At the r²SCAN+rVV10 level, Bi₃La (I4/mmm, tetragonal) shows a real part of the dielectric constant at a wavelength of 633 nm of -10 and an imaginary part of the dielectric function at 633 nm of 16. According to DFT-r2SCAN, NiSr₂As₃ (Fmmm, orthorhombic) has a real part of the dielectric constant at a wavelength of 633 nm of 8.0 and an imaginary part of the dielectric function at 633 nm of 12. According to DFT-r2SCAN, RhMg₃Sc₄ (P4/mmm, tetragonal) has a real part of the dielectric constant at a wavelength of 633 nm of -3.9 and an imaginary part of the dielectric function at 633 nm of 13. At the DFT-r2SCAN level, Ga₄Ru₄La₃ (I4̄3m, cubic) shows a real part of the dielectric constant at a wavelength of 633 nm of 3.0 and an imaginary part of the dielectric function at 633 nm of 14. According to DFT-r2SCAN, Fe₂ZrSc (Fm3̄m, cubic) has a real part of the dielectric constant at a wavelength of 633 nm of -1.8 and an imaginary part of the dielectric function at 633 nm of 25. At the DFT-r2SCAN level, SrMo6S8 (R-3) shows a real part of the dielectric constant at a wavelength of 633 nm of 19 and an imaginary part of the dielectric function at 633 nm of 5.2. According to DFT-r2SCAN, Al₂Zn₂Ba (I4/mmm, tetragonal) has a real part of the dielectric constant at a wavelength of 633 nm of -2.3 and an imaginary part of the dielectric function at 633 nm of 19. At the DFT-r2SCAN level, Y4Cu2AuSb8 (I-42m) shows a real part of the dielectric constant at a wavelength of 633 nm of 3.7 and an imaginary part of the dielectric function at 633 nm of 15. At the DFT-r2SCAN level, In₂Mg₂La₂Ba (R3̄m, rhombohedral) shows a real part of the dielectric constant at a wavelength of 633 nm of -2.9 and an imaginary part of the dielectric function at 633 nm of 23. According to DFT-r2SCAN, AlGaAuCa (Amm2, orthorhombic) has a real part of the dielectric constant at a wavelength of 633 nm of -0.95 and an imaginary part of the dielectric function at 633 nm of 25. At the DFT-r2SCAN level, ZnV (Cmme, orthorhombic) shows a real part of the dielectric constant at a wavelength of 633 nm of 5.9 and an imaginary part of the dielectric function at 633 nm of 23. According to DFT-r2SCAN, Ir₄TiLa₂Si₃ (P4̄m2, tetragonal) has a real part of the dielectric constant at a wavelength of 633 nm of 11 and an imaginary part of the dielectric function at 633 nm of 15. According to DFT-r2SCAN, HfAsTe (Immm) has a real part of the dielectric constant at a wavelength of 633 nm of 4.9 and an imaginary part of the dielectric function at 633 nm of 11. At the r²SCAN+rVV10 level, Bi₄As₃ (R3̄m, rhombohedral) shows a real part of the dielectric constant at a wavelength of 633 nm of -38 and an imaginary part of the dielectric function at 633 nm of 22. At the r²SCAN+rVV10 level, SrGeBi (Cmcm, orthorhombic) shows a real part of the dielectric constant at a wavelength of 633 nm of -3.4 and an imaginary part of the dielectric function at 633 nm of 12. According to DFT-r2SCAN, Ti3PtN (R-3c) has a real part of the dielectric constant at a wavelength of 633 nm of 3.8 and an imaginary part of the dielectric function at 633 nm of 18.